Simulation summary

According to PBEsol, monoclinic LiCu4BiO4 (space group No. 5) (ε_biax = -1.5% in the (001) plane, all other strains zero) has a mean electron mass of 0.96 m_e.